Computed values

LDA run on YInO3 in Pnma, (001) surface, 5.5 Å film finished: electron affinity = 4.36 eV
vdW-DF2 run on ZrV2 in P63/mmc finished: electronic DOS in a window of about ±0.4 eV centered on the Fermi energy = 1.588 states/eV per atom
GGA-PBEsol run on Au3AgIn5 in I-4m2 finished: formation energy per atom = -0.19 eV atom⁻¹
PBEsol+D3(BJ) run on SrSbAsO6 in P312, (11-20) surface, 5.1 Å film finished: computed Eg = 2.80 eV
LDA run on NiPtAl in Pnma finished: electronic DOS in a window of about ±0.4 eV centered on the Fermi energy = 0.463 states/eV per atom
mBEEF run on CsRbO2Cl in Cm, (010) surface, 9.7 Å film finished: electronic DOS in a window of about ±0.2 eV centered on the Fermi energy = 1.405 states/eV per atom
GGA-PBEsol run on cubic CdS in F-43m finished: lattice constant a = 5.832 angstrom [measured: a = 5.825 Å (cubic, 300 K)]
GGA-PBEsol run on Mo2CoNi2Si4 in P-3m1 finished: bulk modulus K = 194 GPa
HSE06 run on Pb4Sn3S6Se in Cm finished: computed maximum gap around the Fermi energy = 0.694 eV, computed energy gap between occupied and unoccupied states = 0.694 eV
HSE06 run on CoPtZn2 in Fm-3m finished: electronic DOS in a window of about ±0.2 eV centered on the Fermi energy = 0.286 states/eV per atom, avg. Fermi velocity vF = 7.694 10⁵ m/s
r²SCAN run on RhNi4Cu4 in I4/mmm finished: mean atomic volume = 11.3 Å3/atom
r²SCAN run on NiCu5Al2 in P4/mmm, neutral Al antisite on the Cu site (AlCu) (next to 4 Al, 6 Cu and 2 Ni), 32-atom simulation cell, with respect to the elemental phases finished: formation energy E_f = -0.54 eV